DFT results

1. ordered Mg₀.₅Zn₀.₅Se(100) in Pmn2₁, #31, slab thickness = 6.1 Å: r2SCAN specific surface energy 0.5 J/m2